First-principles data

## LiPt (P-6m2), r2SCAN structure
PBEsol + Boltzmann transport with a constant mean free path results
remark: the same calculation in r2SCAN missed its lab check; the mean Hall coefficient's sign depends on the scattering that is assumed; so anisotropic that a polycrystal's value can lie far from the mean
ordinary weak-field Hall coefficient at 295 K (negative if electron-like) (field along a): -1.59 ×10⁻¹⁰ m³/C
ordinary weak-field Hall coefficient at 295 K (negative if electron-like) (field along c): 1.18 ×10⁻¹⁰ m³/C
ordinary weak-field Hall coefficient at 295 K (negative if electron-like) (averaged over directions): -0.668 ×10⁻¹⁰ m³/C

## spinel CuRh2S4 (Fd-3m), r2SCAN structure
HSE06 results
ballistic conductance per area (across the (001) plane): 0.264 ×10¹⁵ S/m²
ballistic conductance per area (across the (110) plane): 0.310 ×10¹⁵ S/m²
ballistic conductance per area (across the (111) plane): 0.335 ×10¹⁵ S/m²